Simulation summary

We ran RPBE on rescaled r²SCAN geometries on carbon diffusing interstitially in NiSi (nickel monosilicide) in Pnma, No. 62 (remark: not checked against measurements; one hop wasn't confirmed by a DFT saddle, so a barrier may be higher; reaching this path from the most stable site may cost more) and found that its migration barrier for diffusion along [100] (without zero-point energy) is 0.87 eV and its migration barrier for diffusion along [100] (with zero-point energy from r2SCAN) is 0.84 eV.